First-principles data

| compound | symmetry | case | functional | VBM depth below vacuum [eV] |
|---|---|---|---|---|
| Na2MgSnSe4(100) surface | I-4 | 17.2 Å thick | DFT-PBEsol | 5.8 |